With r2SCAN+rVV10, we obtain for the reaction B-O + H2O → B-OH + H-O of one molecule with one B-O bond in borophosphosilicate glass with three B and two P to 14 Si (modelled as Si28B6P4O75) (at one 1.37 Å bond picked as typical, with the attacked B bonded to 3 O, and the leaving O to 1 B and 1 Si at an angle of 138° to the bond, in the product) (remark: the glass is a bond-switching model) a partial charge of the attacked boron from Bader analysis of 2.43 e, a partial charge (Bader) on the leaving O of -1.47 e, an AIM charge on the oxygen atom from the reactant molecule of -1.45 e and a QTAIM charge of the transferred H atom of 0.67 e.

Calculations on the reaction B-C + H2 → B-H + H-C of one molecule with one B-C bond in SiBCN glass (H atomic fraction 8%, model stoichiometry Si28B24N54C8H10) (at one 1.57 Å bond picked as typical, with the attacked B bonded to 2 N and 1 C, and the leaving C to 2 B and 2 Si at angles of 108°, 113° and 114° to the bond, with the molecule beside it, before it reacts) with r2SCAN+rVV10 (remark: the glass is a bond-switching model) yield a partial charge of the attacked boron from Bader analysis of 2.14 e, a partial charge (Bader) on the leaving C of -2.71 e, an atoms-in-molecules (AIM) net charge of the molecule's attacking hydrogen of -0.02 e and a QTAIM charge of the transferred H atom of -0.01 e.

With r2SCAN+rVV10, we obtain for the reaction B-N + HF → B-F + H-N of one molecule with one B-N bond in threefold-coordinated (sp²) amorphous BN (after reaction at one 1.48 Å bond chosen for a low-lying TS, a site with 3 N neighbors on the attacked B and 3 B on the leaving N, at 102° and 143° to the bond) (remark: the glass is a bond-switching model; other bonds change too) a partial charge of the attacked boron from Bader analysis of 2.34 e, a partial charge (Bader) on the leaving N of -1.93 e, an AIM charge on the fluorine atom from the reactant molecule of -0.85 e and a QTAIM charge of the transferred H atom of 0.41 e.